Compound & System & Method & Remark & Result \\
\hline
antiferrodistortive O$_3$SrTi & vacancy–Al defect pair (VO–AlTi), charge +2, spin 1/2, on the O site with 4 Sr and 2 Ti at a mean 2.49 Å, about C1 symmetry, nucleus: Sr with 11 O at 2.64 to 2.80 Å, 2.67 Å from the atom with the most spin & HSE & some of the distortion may be the host's own; the isotropic part lacks core polarization & principal HFCC A(⁸⁷Sr), smallest in magnitude 5.32 MHz; ⁸⁷Sr hyperfine principal value A$_2$ (ordered by magnitude) 5.93 MHz; ⁸⁷Sr A-tensor principal value A$_3$ (ordered by increasing magnitude) 6.92 MHz \\
HF/anatase-TiO$_2$(001) (coverage 10.9 nm⁻², clean starting surface) & removal of one surface atom as H2O(g), 1.28 nm^2 surface supercell & rev-vdW-DF2//r2SCAN+rVV10 & not checked against measurements; a rebuilt layer, which a real surface needn't reach; an upper bound; the starting surface has a lower form & removal energy at the easiest site found, with any ligands taken from the surface 0.59 eV \\